First-principles data

Task: estimate the HSE06 ΔSCF result for an O atom (bonded to 2 Al at 1.71 to 1.77 Å with an angle of 135°; 3.0 Å into the amorphous Al2O3 from the interface) in a stack of amorphous-Al2O3/ZnO(11-20) stack (remark: atoms' shifts narrowly missed their lab check; one small model of the interface; includes this model's interface dipole).
Answer: core-level O 1s binding-energy shift (relative to the mean line inside the ZnO) -0.86 eV

Task: estimate the PBEsol ΔSCF on r2SCAN+rVV10 geometries result for an O atom (bonded to 3 Pt of the surface) of the adsorbed product of the step RuO4 → RuO3* + O* on pristine platinum (111) substrate (coverage 0.94 × 10¹⁴ cm⁻²) (remark: not checked against measurements; the program warned about the relaxation's electronic state; the product may have lower forms).
Answer: core-level O 1s binding-energy shift (relative to O bonded to Ru in gaseous RuO4, after adding the adsorbate-free surface's work function) -3.30 eV

Task: estimate the PBEsol ΔSCF on r2SCAN geometries result for Zr-site Al in ordered Hf0.5Zr0.5O2 (Pc) (polar orthorhombic phase, Hf and Zr in alternate (001) planes, charge -1, atom: O with 1 Zr at 2.02 Å and 2 Hf at 2.02 to 2.12 Å, 2.8 Å from the defect) (remark: such values missed their lab check).
Answer: core-level O 1s binding-energy shift (relative to the same site in the perfect crystal) -0.63 eV and core-level O 1s binding-energy shift (relative to the mean over O's sites in the perfect crystal) -0.41 eV

Task: estimate the LAK ΔSCF on r2SCAN geometries result for an O atom (neighbours Ga at 1.84 Å (which has 4 O), Zn at 1.89 Å (3 O), In at 2.09 Å (4 O); 2.82 Å from the defect) at an O vacancy (charge +2; the missing O was bonded to 1 In, 1 Ga and 1 Zn; nearest metals In at 2.3 Å, Zn at 2.4 Å, Ga at 2.7 Å, Zn at 2.9 Å and Zn at 3.5 Å) in low-density a-InGaZnO4 model with ρ = 4.75 g·cm⁻³ (remark: not checked against measurements; a learned potential made the glass; includes a lasting rearrangement of the glass; without the cell's charged background, about 0.2 eV higher per unit of positive charge).
Answer: core-level O 1s binding-energy shift (relative to its element's mean in the defect-free film) 0.98 eV

Q: What does PBEsol ΔSCF on HSE06 geometries give for an O atom (bonded to 2 Si at 1.61 to 1.63 Å with an angle of 126°; 3.3 Å from the defect's centre; 5.4 Å into the amorphous Si4O5N2 from the interface) at a Si dangling bond (backed by two N and one O) with added F (charge 0; 2.4 Å into the amorphous Si4O5N2 from the interface) in a stack of Si4O5N2/Si(001) stack (remark: atoms' shifts narrowly missed their lab check; one small model of the interface)?
A: The core-level O 1s binding-energy shift (relative to the mean line inside the amorphous Si4O5N2 without the defect) is -0.18 eV, the initial-state part of the O 1s shift (relative to the mean line inside the amorphous Si4O5N2 without the defect) is -0.26 eV and the final-state (screening) part of the O 1s shift (relative to the mean line inside the amorphous Si4O5N2 without the defect) is 0.08 eV.

Q: What does RPBE ΔSCF on r2SCAN+rVV10 geometries give for an O atom (in OS; bonded to S, and to Al of the surface) of reacted SOCl2 (split into OS (on Al and Ni) and 2 × Cl (on Al and Ni)) on clean NiAl(110) (coverage 1.08 × 10¹⁴ cm⁻²) (remark: not checked against measurements; other products may be lower)?
A: The core-level O 1s binding-energy shift (relative to O bonded to S in gaseous SOCl2, after adding the adsorbate-free surface's work function) is -4.43 eV.

Q: What does RPBE ΔSCF on r2SCAN+rVV10 geometries give for an O atom (bonded to 3 Ru of the surface) of the adsorbed product of the step MoO2Cl2 → MoOCl2* + O* on pristine ruthenium (0001) substrate (coverage 0.99 × 10¹⁴ cm⁻²) (remark: not checked against measurements; the product may have lower forms)?
A: The core-level O 1s binding-energy shift (relative to O bonded to Mo in gaseous MoO2Cl2, after adding the adsorbate-free surface's work function) is -2.92 eV.

Q: What does HSE06 ΔSCF give for an O atom (bonded to 1 H at 0.96 Å, 1 Zn at 2.14 Å and 2 Hf at 2.15 to 2.76 Å; bonded to the added H; 1.0 Å into the amorphous HfO2 from the interface) at interstitial H (charge +1; 0.2 Å into the amorphous HfO2 from the interface) in a stack of all-amorphous HfO2-on-In3GaZn2O8 stack (remark: atoms' shifts narrowly missed their lab check; one small model of the interface)?
A: The core-level O 1s binding-energy shift (relative to the same atom without the defect) is 2.49 eV.

Q: What does r2SCAN ΔSCF give for an O atom (neighbours Zn at 1.97 Å (which has 4 O), Zn at 2.00 Å (4 O), In at 2.08 Å (5 O), In at 2.37 Å (5 O); 2.54 Å from the defect) at an O vacancy holding two H (charge 0; as two H on metals; the missing O was bonded to 3 In and 1 Zn; nearest metals In at 2.1 Å, Zn at 2.1 Å, In at 2.2 Å, In at 2.6 Å and Zn at 2.9 Å) in a-In-Zn-O (cation ratio In:Zn = 1:3) (remark: not checked against measurements; a learned potential made the glass)?
A: The core-level O 1s binding-energy shift (relative to its element's mean in the defect-free film) is 0.03 eV.

Q: What does r2SCAN ΔSCF give for Ge on Zr's site next to a vacancy of O in monoclinic ZrO2 (P21/c) (charge 0, on the O site with 3 Zr at 2.05 to 2.16 Å, atom: O with 1 Ge at 1.97 Å and 2 Zr at 2.03 to 2.06 Å, 2.0 Å from the defect) (remark: such values missed their lab check)?
A: The core-level O 1s binding-energy shift (relative to the same site in the perfect crystal) is 0.15 eV, the core-level O 1s binding-energy shift (relative to the mean over O's sites in the perfect crystal) is -0.07 eV, the initial-state part of the O 1s shift (relative to the same site in the perfect crystal) is 0.22 eV and the final-state (screening) part of the O 1s shift (relative to the same site in the perfect crystal) is -0.07 eV.

Task: estimate the r2SCAN ΔSCF on HSE06 geometries result for an O atom (bonded to 2 Si at 1.61 to 1.62 Å with an angle of 159°; 3.5 Å from the defect's centre; 0.2 Å into the Si from the interface) at a Si dangling bond (backed by three O) (charge 0; spin moment 1 μB; 2.6 Å into the amorphous SiO2 from the interface) in a stack of SiO2/Si(001) stack (structure 2) (remark: atoms' shifts narrowly missed their lab check; one small model of the interface; the mean of any spin-split line; includes this model's interface dipole).
Answer: core-level O 1s binding-energy shift (relative to the mean line inside the amorphous SiO2 without the defect) -1.13 eV

Q: What does r2SCAN ΔSCF on HSE06 geometries give for an O atom (bonded to 3 Zn at 1.92 to 2.22 Å and 1 Hf at 2.17 Å; 3.3 Å from the defect's centre; 1.2 Å into the amorphous InGaZn4O7 from the interface) at an O vacancy with added 2 H (charge +2; 0.1 Å into the amorphous InGaZn4O7 from the interface) in a stack of amorphous HfO2 on amorphous InGaZn4O7 (remark: atoms' shifts narrowly missed their lab check; one small model of the interface; includes a wider rearrangement of the stack)?
A: The core-level O 1s binding-energy shift (relative to the same atom without the defect) is 0.33 eV.